Computed values

Q: What does optB88-vdW//rev-vdW-DF2 give for the reaction Rh(C2H4)2(acac)* → Rh(CH3C(O)CHC(CH2)O)(C2H4)2* + H* on Rh(111) precovered with 23.5 B per nm² (1.57 nm² cell, acac: acetylacetonate) (remark: the same calculation in rev-vdW-DF2 missed its lab check on clean surfaces' barriers; the layer has a lower arrangement that the search missed; the search may have missed a lower arrangement of the layer; it binds differently on the clean surface; the clean surface's cell may differ in width)?
A: The change in transition-state energy from the clean surface, with both energies relative to the gas is 1.20 eV.

Task: estimate the optB88-vdW//rev-vdW-DF2 result for adsorbed CCCHCHCHCO on Cu(111) (remark: the same calculation in rev-vdW-DF2 missed its lab check).
Answer: E_f [CH₄(g)/H₂O(g)/H₂(g) reference] 9.62 eV

Task: estimate the HSE06 (relaxed in HSE06) result for interstitial H in amorphous In-Ga-Zn oxide (In:Ga:Zn = 2:2:1) (168-atom sample no. 5) (remark: a learned potential made the glass; not checked against measurements; the RPA puts such levels lower in energy).
Answer: level depth EC − ε(+1/-1) with each charge at its own most stable site (charge -1 limited to the hydride form) -0.83 eV and Ec − E(+1/-1), lowest-energy site for each charge state -0.67 eV

Task: estimate the ωB97M-V//ωB97X-D3(BJ) result for the dissociation of gaseous SiOI₂⁺ into SiI₂ and O⁺ (remark: not checked against measurements).
Answer: dissociation energy D_0 9.32 eV

Task: estimate the RPBE ΔSCF on r2SCAN+rVV10 geometries result for an O atom (bonded to H and C; donating an H bond to O) of intact adsorbed acetic acid on (111) surface of iridium with 25% of its fcc hollows occupied by oxygen in a 2×2 superstructure (coverage 0.98 per nm²) (remark: not checked against measurements; at best metastable, as a reacted form is lower).
Answer: O 1s CLS with the bare substrate's work function added, vs. gaseous AcOH (O site bonded to H and C) -1.40 eV

Q: What does rev-vdW-DF2 on r2SCAN+rVV10 geometries give for the reaction Hf-O + H2O → Hf-OH + H-O of one molecule with one Hf-O bond in amorphous HfAl2O5 (at one 2 Å bond picked as typical, with the attacked Hf bonded to 7 O, and the leaving O to 1 Al and 2 Hf at angles of 103° and 121° to the bond) (remark: not checked against measurements; a learned potential made the glass; the search is unsure in glasses with a metal)?
A: The relative energy ΔE of the reactant complex (free gas + empty glass = 0) is 0.23 eV.

Q: What does DFT-HSE06 give for interstitial H near the interface of SiO₂ on the polar faces of GaN (0.1 Å into the amorphous SiO2 from interface 2, the N face, (000-1), of GaN against SiO2, bonded to 1 N at charge +1, bonded to 1 Si at charge -1) (remark: one site in one model)?
A: The integrated spin density in charge state +1 is 0.00 μB, the H–N bond length, the shortest bond of the H atom, in charge state +1 is 1.014 Å and the intrinsic atomic orbital charge, H atom, q = +1 is 0.30 e.

Q: What does rev-vdW-DF2//r2SCAN+rVV10 give for the reaction SiMe3(NMe2) → SiMe3* + NMe2* (opening one of the surface's Si-O bonds; SiMe3(NMe2) = (dimethylamino)trimethylsilane) on (101) face of α-cristobalite (SiO₂) bearing 4.9 OCH₃ groups per square nanometer (1.63 nm² cell) (remark: not checked against measurements)?
A: The reaction energy from the separated reactants to the adsorbed products, with the surface annealed is 2.20 eV.

Task: estimate the transition-state theory on PBEsol with r2SCAN+rVV10's prefactor result for a single chlorine atom on the (111) face of aluminum (remark: the same calculation in r2SCAN+rVV10 missed its lab check on barriers).
Answer: surface-diffusion hop rate per path, lowest-barrier direction, 25 °C 3.6e+10 s⁻¹ and surface-diffusion hop rate per path, lowest-barrier direction, 100 °C 7.7e+10 s⁻¹

Q: What does B2GP-PLYP-D3(BJ)//ωB97X-D3(BJ) give for the gas-phase dissociation RhCp(CO)2 → RhCp(CO) + CO (remark: not checked against measurements; a ground state's spin is unsure)?
A: The BDE at 0 K is 2.53 eV.

Q: What does DFT-HSE06 give for O on Se's site in free-standing monolayer InSe (remark: a lower bound, as the guest's own compounds aren't counted; not checked against measurements)?
A: The ΔEf, neutral charge state, In-rich, O supplied by O₂ gas is -1.96 eV and the ΔEf, neutral charge state, Se-rich, O supplied by O₂ gas is -0.67 eV.

Task: estimate the r2SCAN-D4//PBE0-D3(BJ) result for the gas-phase reaction Sr(iPr-amd)2 + H2O → Sr(OH)(iPr-amd) + HiPr-amd (iPr-amd: N,N'-diisopropylacetamidinato) (remark: not checked against measurements; the saddle lies below the separated products; the reactants first form a complex; the barrier from the reactants' complex may be much higher).
Answer: one-step enthalpic barrier at 298 K, measured from the isolated reactants -85.8 kJ mol⁻¹

Q: What does rev-vdW-DF2 give for an ordered monolayer of the phosphonic acid C12H27O3P (R-PO(OH)2 → RPO3H* + H*, R = dodecyl, H* on a surface anion) on unmodified WO₃(001) in the monoclinic phase (1.84 molecules per nm², 1 per cell) (remark: not checked against measurements; protons moved, so the layer isn't quite the equation's product)?
A: The average reaction energy per adsorbate (uncoated surface and gas as reference, negative = favourable) is -2.83 eV and the area-normalized reaction energy with respect to the uncoated substrate and the vapor (negative values favorable) is -5.2 eV/nm².

Q: What does HSE06+rVV10 on r2SCAN+rVV10 geometries give for one Pt atom on free-standing monolayer 1H-MoTe2 with O in place of one Te of the upper face (remark: the same calculation in r2SCAN+rVV10 missed its lab check)?
A: The adsorption energy at the most stable site, relative to the isolated atom (positive = bound) is 4.12 eV, the saddle-point energy for passing through, measured from the free-atom limit is -2.60 eV, the energy at the most stable site relative to an adatom on the pristine sheet is -0.61 eV and the ΔETS for passing through the sheet (ref. adatom on pristine sheet) is 0.90 eV.

Task: estimate the PBEsol on HSE06 geometries result for the P-vacancy pair (P_Ge–V_Si) in zinc-blende SiGe in No. 216 (an ordered alloy, charge 0, spin 1/2, about Cs symmetry, nucleus: Si with 4 Ge at 2.39 to 2.43 Å, 5.91 Å from the atom with the most spin, mean of 2 alike).
Answer: net unpaired spin inside the atomic Voronoi polyhedron 0.030 electrons

Q: What does transition-state theory on rev-vdW-DF2//r2SCAN+rVV10 give for the reaction Ru(EtCp)(dmpd) → C14H19Ru* + H* (by C-H scission; Ru(EtCp)(dmpd) = (2,4-dimethylpentadienyl)(ethylcyclopentadienyl)ruthenium) at a full inhibitor layer of 3-hexyne (bound by hexyne → C6H9* + ½ H2; 3.2 per nm²), less one molecule per cell, on bare Ru(0001) surface (1.57 nm² cell, gas at 10 Pa) (remark: not checked against measurements; an unconfirmed saddle; assumes that the H is carried off; with estimated vibrations)?
A: The log₁₀ of the net reaction rate per surface site (s⁻¹) at 150 °C, side reactions ignored is -10.4, the log₁₀ of the net reaction rate per surface site (s⁻¹) at 250 °C, side reactions ignored is -8.6 and the log₁₀ of the net reaction rate per surface site (s⁻¹) at 350 °C, side reactions ignored is -7.4.